Q: What does rev-vdW-DF2 give for Rh(acac)(cod) adsorbed on Rh(211) (acac: acetylacetonate, cod: 1,5-cyclooctadiene)?
A: The longest Rh–C bond in the adsorbed species is 2.13 angstrom.